HISS run on GaN, interstitial fluorine, N↑ − N↓ equivalent to 1 μB at q = 0 and 0 μB at q = -1 (remark: one charge is never the lowest (negative U)) finished: mass-weighted displacement ΔQ between the charge states (0/-1) = 5.82 amu^½ Å, largest displacement of an atom between the charge states (0/-1) = 0.57 Å
DD-r2SCAN run on monoclinic HfO2, titanium at the hafnium position, N↑ − N↓ equivalent to 1 μB at q = -1 and 2 μB at q = -2 finished: mass-weighted displacement ΔQ between the charge states (-1/-2) = 1.45 amu^½ Å, largest displacement of an atom between the charge states (-1/-2) = 0.11 Å
DD-r2SCAN run on InGaZnO4 [P2/m], Al on Ga's site next to a vacancy of O, with its cations ordered, on the O site with 2 Ga + 2 Zn neighbours at a mean 1.99 Å, net spin 1 μB at charge +1 and 0 μB at charge 0, in a metastable form at charge +1 (remark: one charge is never the lowest (negative U); the pair isn't bound at some charges) finished: mass-weighted displacement ΔQ between the charge states (+1/0) = 4.89 amu^½ Å, largest displacement of an atom between the charge states (+1/0) = 0.30 Å
HISS run on β-Si3N4, magnesium–vacancy defect pair (Mg_{Si}–V_{N}), at the N site with 3 Si neighbors (average distance 1.73 Å), spin moment 0 μB in the +1 charge state and 1 μB in the 0 charge state (remark: one charge is never the lowest (negative U)) finished: mass-weighted displacement ΔQ between the charge states (+1/0) = 3.59 amu^½ Å, largest displacement of an atom between the charge states (+1/0) = 0.55 Å
DFT-HSE06 run on O vacancy near the interface of SiO2 on Si0.75Ge0.25(001) at the in-plane lattice constant of Si, 2.1 Å from interface 2 in a-SiO2, coordinated by 2 Si (remark: one site in one model; one charge is only metastable; this method missed its lab check) finished: mass-weighted displacement ΔQ between the charge states (+2/+1) = 5.1 amu^½ Å
DFT-r2SCAN run on 4H-SiC [P63mc, no. 186], titanium–vacancy defect pair (Ti_{Si}–V_{C}), C_h–Si_k site pair, total magnetization 1 μ_B (q = -1) and 0 μ_B (q = -2) finished: mass-weighted displacement ΔQ between the charge states (-1/-2) = 1.08 amu^½ Å, largest displacement of an atom between the charge states (-1/-2) = 0.10 Å
DFT-r2SCAN run on alpha-quartz SiO2 [P3221], P on Si's site next to a vacancy of O, net spin 0 μB at charge +3 and 1 μB at charge +2, in a metastable form at charge +3 (remark: the pair isn't bound at some charges; an unsure charge correction; one charge would lose its carrier to a band) finished: mass-weighted displacement ΔQ between the charge states (+3/+2) = 4.11 amu^½ Å, largest displacement of an atom between the charge states (+3/+2) = 0.57 Å
DFT-HSE06 run on near-interface V_O at Si(001)/SiO2, interface model 3, 2.7 Å from interface 1 in a-SiO2, coordinated by 2 Si (remark: one site in one model; one charge is only metastable; this method missed its lab check; includes rebonding) finished: mass-weighted displacement ΔQ between the charge states (+1/0) = 12.3 amu^½ Å
HISS run on diamond cubic Si [Fd-3m], Mg on Si's site, net spin 3 μB at charge +1 and 2 μB at charge 0 (remark: the spin is unsure) finished: mass-weighted displacement ΔQ between the charge states (+1/0) = 1.35 amu^½ Å, largest displacement of an atom between the charge states (+1/0) = 0.13 Å
DD-r2SCAN run on corundum (Al2O3), interstitial iridium, total magnetic moment 0 μB for q = +3 and 1 μB for q = +2, metastable configuration at q = +3 (remark: the same atoms are lower as another defect) finished: mass-weighted displacement ΔQ between the charge states (+3/+2) = 1.85 amu^½ Å, largest displacement of an atom between the charge states (+3/+2) = 0.22 Å
DD-r2SCAN run on zinc-blende SiGe [F-43m], N on Si's site, an ordered alloy, net spin 1 μB at charge 0 and 0 μB at charge -1, in a metastable form at charge -1 (remark: the same atoms are lower as another defect) finished: mass-weighted displacement ΔQ between the charge states (0/-1) = 0.64 amu^½ Å, largest displacement of an atom between the charge states (0/-1) = 0.02 Å
DD-r2SCAN run on wurtzite ZnO [P63mc], N on O's site, net spin 2 μB at charge +3 and 1 μB at charge +2 (remark: one charge is never the lowest (negative U)) finished: mass-weighted displacement ΔQ between the charge states (+3/+2) = 3.64 amu^½ Å, largest displacement of an atom between the charge states (+3/+2) = 0.22 Å
DFT-r2SCAN run on monoclinic ZrO2 [P21/c, no. 14], silicon at the zirconium position, total magnetic moment 1 μB for q = +1 and 0 μB for q = 0, metastable configuration at q = 0 (remark: it has rearranged away from the named sites) finished: mass-weighted displacement ΔQ between the charge states (+1/0) = 2.73 amu^½ Å, largest displacement of an atom between the charge states (+1/0) = 0.29 Å
DFT-HSE06 run on interstitial hydrogen near the interface between amorphous Al2O3 and the underlying amorphous InGa3Zn2O8, amorphous InGa3Zn2O8 layer, 1.4 Å away from interface 2, bonded to 1 oxygen when the charge is +1 and to 2 gallium when it is -1 (remark: one site in one model; one charge is only metastable; the glass itself may hold the carrier; this method missed its lab check; includes rebonding) finished: mass-weighted displacement ΔQ between the charge states (+1/-1) = 15.3 amu^½ Å
HISS run on zincblende ZnS, tin at the zinc position, N↑ − N↓ equivalent to 0 μB at q = +2 and 1 μB at q = +1 finished: mass-weighted displacement ΔQ between the charge states (+2/+1) = 2.29 amu^½ Å, largest displacement of an atom between the charge states (+2/+1) = 0.15 Å
HISS run on Ge, tin–hydrogen defect pair (Sn_{Ge}–H_{i}), N↑ − N↓ equivalent to 1 μB at q = 0 and 0 μB at q = -1 (remark: one charge is never the lowest (negative U)) finished: mass-weighted displacement ΔQ between the charge states (0/-1) = 2.43 amu^½ Å, largest displacement of an atom between the charge states (0/-1) = 0.16 Å
DD-r2SCAN run on Si2N2O [Cmc21, no. 36], oxygen monovacancy, N↑ − N↓ equivalent to 1 μB at q = -1 and 0 μB at q = -2 finished: mass-weighted displacement ΔQ between the charge states (-1/-2) = 2.53 amu^½ Å, largest displacement of an atom between the charge states (-1/-2) = 0.29 Å
DFT-r2SCAN run on wurtzite AlN [P63mc], vacancy of N, net spin 0 μB at charge +1 and 1 μB at charge 0 finished: mass-weighted displacement ΔQ between the charge states (+1/0) = 1.74 amu^½ Å, largest displacement of an atom between the charge states (+1/0) = 0.14 Å
DFT-HSE06 run on interstitial H near the a-SiO2/a-InGaZnO4 interface (model 2), 1.5 Å from interface 1 in a-SiO2, bonded to 1 O for q = +1 and to 1 O for q = -1 (remark: one site in one model; one charge is only metastable; includes a wider rearrangement of the stack; the H stays a proton, with its electrons on the stack's own atoms; its depth differs with its charge; this method missed its lab check; includes rebonding) finished: mass-weighted displacement ΔQ between the charge states (+1/-1) = 19.3 amu^½ Å
HISS run on ordered Hf0.5Zr0.5O2 [Pc, no. 7], cobalt at the hafnium position, total magnetic moment 2 μB for q = +1 and 3 μB for q = 0, metastable configuration at q = 0 (remark: the same atoms are lower as another defect; a lower electronic state was found) finished: mass-weighted displacement ΔQ between the charge states (+1/0) = 2.85 amu^½ Å, largest displacement of an atom between the charge states (+1/0) = 0.32 Å
DFT-HSE06 run on interstitial oxygen near the interface between amorphous Al2O3 and the underlying amorphous InGaZnO4, on the a-InGaZnO4 side, 1.5 Å from interface 1, bonds: 1 O at charge +2, 1 Al and 1 Ga at charge -2 (remark: one site in one model; includes a wider rearrangement of the stack; the defect moves or rebonds away from this site; not converged with the cell's size; its depth differs with its charge; this method missed its lab check; includes rebonding) finished: mass-weighted displacement ΔQ between the charge states (+1/-2) = 36.7 amu^½ Å
DFT-HSE06 run on H interstitial near the interfaces of a Hf0.5Zr0.5O2/SiO2/Si(001) gate stack, 2.0 Å into the amorphous Hf0.5Zr0.5O2 from interface 3, the second interface of SiO2 with Hf0.5Zr0.5O2, bonded to 1 O at charge +1, bonded to 1 Hf + 1 Zr at charge -1 (remark: one site in one model; its depth differs with its charge; this method missed its lab check; includes rebonding) finished: mass-weighted displacement ΔQ between the charge states (+1/-1) = 11.0 amu^½ Å
DD-r2SCAN run on beta-Ga2O3, oxygen divacancy (V_{O}–V_{O}), on O bonded to 3 Ga at 1.91 Å on average and O bonded to 4 Ga at 2.01 Å on average, magnetization 1 μB per cell at charge +3 and 0 μB per cell at charge +2, not the lowest-energy form at charge +2 (remark: one charge is never the lowest (negative U); the pair isn't bound at some charges) finished: mass-weighted displacement ΔQ between the charge states (+3/+2) = 5.11 amu^½ Å, largest displacement of an atom between the charge states (+3/+2) = 0.52 Å